Calculated properties

According to r²SCAN+rVV10, a shorted capacitor of polar (Pca21) Hf0.5Zr0.5O2 (001) between W(110) electrodes (8 cation planes thick, ordered alloy, bcc W strained to fit the film, single domain, polarization counted from cubic fluorite, with Ga in place of all the outermost cations and 1/2 O removed for each outermost cation at its top interface, polarized away from the top interface) (remark: not checked against measurements; an interface reacted) has an out-of-plane polarization in the film's middle as a share of the bulk's of 84 %.

According to r²SCAN+rVV10, a wurtzite-structured Zn0.67Mg0.33O(0001) thin film with boron-terminated TiB2(0001) top and bottom electrodes shorted together (TiB2 of AlB2 structure type constrained to the film's in-plane cell, ordered alloy 8 cationic layers thick with minority cations along zigzag chains, one domain, sharp interfaces) (remark: not checked against measurements; the electrode is strained by up to 7.3%; an electrode reconstructed; carriers spilled into the film in r2SCAN+rVV10, so barriers and fields reflect a pinned band edge, not the interface) has an out-of-plane polarization in the film's middle as a share of the bulk's of 107 %.

At the r²SCAN+rVV10 level, a short-circuited Pt(111)/wurtzite AlN(0001)/Pt(111) capacitor (8 cation planes thick, fcc Pt strained to fit the film, abrupt single-domain model, with 2/3 N added for each outermost cation at its top interface, polarized away from the top interface) (remark: not checked against measurements; an electrode reconstructed) shows an out-of-plane polarization in the film's middle as a share of the bulk's of 99 %.

According to r²SCAN+rVV10, a shorted capacitor of polar (Pca21) Hf0.5Zr0.5O2 (111) between Ru(0001) electrodes (6 cation planes thick, ordered alloy, hcp Ru strained to fit the film, abrupt single-domain model, polarization counted from cubic fluorite, with In in place of all the outermost cations and 1/2 O removed for each outermost cation at its top interface, polarized away from the top interface) (remark: not checked against measurements) has an out-of-plane polarization in the film's middle as a share of the bulk's of 76 %.

At the r²SCAN+rVV10 level, a wurtzite-type ZnO(0001) capacitor with N-terminated ZrN(111) electrodes at zero bias (t_FE = 8 cation layers, ZrN (rock salt) strained to the FE, abrupt interfaces, single domain) (remark: not checked against measurements; carriers spilled into the film in r2SCAN+rVV10, so barriers and fields reflect a pinned band edge, not the interface) shows an out-of-plane polarization in the film's middle as a share of the bulk's of 95 %.

At the r²SCAN+rVV10 level, a shorted capacitor of tetragonal (P4mm) PbZr0.5Ti0.5O3 (001) between TiN(001) electrodes (17 cation planes thick, ending in (Zr,Ti)O2, ordered alloy, rock-salt TiN strained to fit the film, abrupt single-domain model) (remark: not checked against measurements; the electrode is strained by up to 5.5%; carriers spilled into the film in r2SCAN+rVV10, so barriers and fields reflect a pinned band edge, not the interface) shows an out-of-plane polarization in the film's middle as a share of the bulk's of 94 %.

According to r²SCAN+rVV10, a shorted FeCAP made of (111)-oriented Pca21 HfO2 and Ru(0001) electrodes (6 cation planes thick, hcp Ru strained to fit the film, abrupt single-domain model, polarization counted from cubic fluorite, with 1/2 F added for each outermost cation at its top interface, polarized toward the top interface) (remark: not checked against measurements) has an out-of-plane polarization in the film's middle as a share of the bulk's of 110 %.

According to r²SCAN+rVV10, a shorted capacitor of wurtzite Al0.67Sc0.33N (0001) between W(110) electrodes (8 cation planes thick, ordered alloy with zigzag chains of the rarer cation, bcc W strained to fit the film, abrupt single-domain model, with 1/3 N removed for each outermost cation at its top interface, polarized away from the top interface) (remark: not checked against measurements) has an out-of-plane polarization in the film's middle as a share of the bulk's of 103 %.

At the r²SCAN+rVV10 level, a (001)-oriented polar orthorhombic Hf0.5Zr0.5O2 film (space group Pca2_1) between two short-circuited RuAl(110) electrodes (8 cation planes thick, ordered alloy, CsCl-type RuAl strained to fit the film, abrupt single-domain model, polarization counted from cubic fluorite, with 1/2 O removed and 1/2 F added for each outermost cation at its top interface, polarized away from the top interface) (remark: not checked against measurements) shows an out-of-plane polarization in the film's middle as a share of the bulk's of 103 %.

According to r²SCAN+rVV10, a wurtzite-type ZnO(0001) capacitor with O-terminated IrO2(101) electrodes at zero bias (8 cation planes thick, rutile IrO2 strained to fit the film, abrupt single-domain model) (remark: not checked against measurements; a band edge is near the Fermi level in r2SCAN+rVV10, so carriers may spill into the film) has an out-of-plane polarization in the film's middle as a share of the bulk's of 97 %.

At the r²SCAN+rVV10 level, a shorted FeCAP made of (001)-oriented Pca21 HfO2 and W(110) electrodes (8 cation planes thick, bcc W strained to fit the film, abrupt single-domain model, polarization counted from cubic fluorite, with 1/2 H added for each outermost cation at its top interface, polarized toward the top interface) (remark: not checked against measurements) shows an out-of-plane polarization in the film's middle as a share of the bulk's of 104 %.